DFT results

compound & space group & case & functional & remark & electron work function [eV] \\
\hline
BaRhIrSn$_2$(100) & I$\bar{4}$m2 & film thickness 6.7 Å & r²SCAN & - & 3.5 \\
RhBi$_4$(110) & P4/nbm & film thickness 19.9 Å & r²SCAN+SOC & - & 3.9 \\
Ru$_3$CoAl$_4$(100) & I4/mmm & film thickness 8.3 Å & r²SCAN+rVV10 & - & 4.8 \\
Co$_2$PdNi$_2$(10$\bar{1}$1) & R$\bar{3}$m & film thickness 8.8 Å & r²SCAN & - & 4.6 \\
Ga$_3$Bi(10$\bar{1}$0) & P6$_3$/mmc & film thickness 11.4 Å & r²SCAN & - & 4.2 \\
Zr$_3$RhNi$_2$Ga$_3$(10$\bar{1}$0) & P$\bar{6}$2m & film thickness 12.0 Å & r²SCAN+rVV10 & - & 4.1 \\
InSbSe$_3$ & - & Ti-on-In substitution in a sheet, 1 of 4 replaced & GGA-PBEsol & doubtful & 4.8 \\
Fe$_2$Al & - & (0001) slab, ~10 Å slab cut parallel to the {111} planes of the cubic parent structure & HSE & doubtful & 3.9 \\